r2SCAN run on orthorhombic Ta2WSi6 (space group #21) finished: heat of formation = -0.4 eV/atom
r2SCAN run on tetragonal Th3PaO8 (space group #123) finished: heat of formation = -4.1 eV/atom
r2SCAN run on hexagonal BaSrIn2Sn2 (space group #194) finished: magnetization M = 0.0 μB/atom
r2SCAN run on orthorhombic EuReB4 (space group #65) finished: bulk modulus = 209 GPa
r2SCAN run on brownmillerite C2A finished: crystallographic density Dx = 3.50 g/cc, cohesive energy per atom = 6.15 eV/atom [observed: density = 3.481 g/cm³ (X-ray density)]
r2SCAN run on orthorhombic FeTc2O4 (space group #44) finished: magnetization M = 0.0 μB/atom
a learned potential, harmonic, on a structure that the potential relaxed and DFT didn't run on orthorhombic LaCrO4F (space group #62) finished: lowest zone-center optical phonon frequency (MLIP, imaginary shown as negative) = 8 cm^-1, highest Γ-point phonon frequency without LO-TO splitting (machine-learning potential) = 1014 cm^-1, lowest vibrational wavenumber among modes that double the unit cell (machine-learned force field, negative when imaginary) = 13 cm^-1, wavenumber of the largest imaginary mode from a machine-learned force field (written as negative, 0 if absent) = 0 cm^-1, highest phonon wavenumber calculated with a machine-learning force field = 1023 cm^-1, average phonon frequency from a machine-learning interatomic potential = 357 cm^-1
an independent-particle absorption spectrum (r2SCAN+rVV10, shifted to HSE06's gap) run on MnPO3F (space group P63mc), gap: HSE06, wavelength: 589, thickness: 500 finished: calculated offset of the absorption edge above Eg = 0.05 eV, n at 589 nm = 1.63, optical anisotropy Δn (589 nm) = 0.002